Simulation summary

A two-dimensional crystal of HfTiAs2Br2 (biaxial in-plane strain ε = +1%) was studied in LAK (remark: doubtful), where its EA equals 3.75 eV.
Within PBE, a two-dimensional crystal of MgI2 is found to have an EA of 2.82 eV.
Within HSE06, a sheet of MoS2 (+1.5% uniaxial strain in its plane, at right angles to a shortest lattice vector, other dimensions held) is found to have an EA of 4.39 eV.
A two-dimensional crystal of BN was studied in revPBE+D3(BJ), where its EA equals 1.05 eV.
Within HSE06@PBE, a two-dimensional crystal of PtSe2 (uniaxial strain of +2% in the sheet plane, transverse to the shortest primitive vector) is found to have an EA of 4.22 eV.
Within HSE06@PBE, a two-dimensional crystal of ordered PtSe0.25S1.75 (remark: doubtful) is found to have an EA of 4.41 eV.
Within HSEsol, a two-dimensional crystal of BAs is found to have an EA of 4.06 eV.
Within PBE, a sheet of As4Se3S3 (+2% uniaxial strain along a shortest lattice vector) (remark: doubtful) is found to have an EA of 3.66 eV.
A two-dimensional crystal of CdSe was studied in PBE, where its EA equals 4.63 eV.
Within PBEsol, a two-dimensional crystal of TiSn2S6 is found to have an EA of 5.83 eV.
A two-dimensional crystal of ZrSnS4 was studied in HSE06@PBE, where its EA equals 5.99 eV.
A two-dimensional crystal of Sb2S3 (biaxial in-plane strain ε = -0.5%) was studied in PBEsol, where its EA equals 5.09 eV.
A two-dimensional crystal of ZrPtS2Se2 (uniaxial strain of +3% parallel to the shortest primitive vector) was studied in HSE06@PBE (remark: doubtful), where its EA equals 5.07 eV.
A two-dimensional crystal of Sn2ZnO3 (biaxial in-plane strain ε = +4%) was studied in PBE, where its EA equals 2.86 eV.
A two-dimensional crystal of SnGe5S3Se3 was studied in HSEsol (remark: doubtful: the k-points may have missed a band edge, or a crossing of bands), where its EA equals 3.18 eV.
A two-dimensional crystal of La2GeBr2 (biaxial in-plane strain ε = +2.4%) was studied in r2SCAN, where its EA equals 4.04 eV.
Within HSE06, a two-dimensional crystal of InSe (biaxial in-plane strain ε = +2%) is found to have an EA of 4.52 eV.
A sheet of BiSbSe2Te was studied in LAK, where its EA equals 4.60 eV.
Within vdW-DF, a two-dimensional crystal of GaSbSeTe2 (remark: doubtful) is found to have an EA of 4.41 eV.
A two-dimensional crystal of LaOBiS2 (biaxial in-plane strain ε = +2%) was studied in PBE, where its EA equals 4.43 eV.
Within PBEsol, a sheet of Bi2InSbTe6 (remark: doubtful) is found to have an EA of 4.56 eV.
Within r2SCAN, a two-dimensional crystal of WSeTe (remark: doubtful) is found to have an EA of 3.32 eV.
Within r2SCAN, a sheet of GaSbSTe2 (remark: doubtful) is found to have an EA of 5.27 eV.
Within HSE03, a two-dimensional crystal of ordered GaSe0.5S0.5 (biaxial in-plane strain ε = +2%) (remark: doubtful) is found to have an EA of 3.87 eV.
Within MS2, a two-dimensional crystal of SnGeS2Se2 (uniaxially strained by +2% along a shortest lattice vector, transverse dimensions unchanged) is found to have an EA of 5.64 eV.
Within r2SCAN, a two-dimensional crystal of SnO2 (same cell size and shape as PtO2) is found to have an EA of 5.15 eV.
Within PBEsol, a two-dimensional crystal of GeS (uniaxial strain of +0.8% in the sheet plane, transverse to the shortest primitive vector) is found to have an EA of 3.36 eV.
Within PBE+U, a two-dimensional crystal of CdMnCl4 (uniaxial strain of +2% in the sheet plane, transverse to the shortest primitive vector) is found to have an EA of 3.67 eV.
A two-dimensional crystal of ordered GeSe0.5Te0.5 (uniaxial strain of +1% in the sheet plane, transverse to the shortest primitive vector) was studied in LDA, where its EA equals 3.82 eV.
A two-dimensional crystal of BSb (biaxial in-plane strain ε = -1%) was studied in PBE, where its EA equals 4.24 eV.
A two-dimensional crystal of WTe2 was studied in HSE06, where its EA equals 3.50 eV.
A two-dimensional crystal of Sb2Se2Te was studied in LDA (remark: doubtful), where its EA equals 4.94 eV.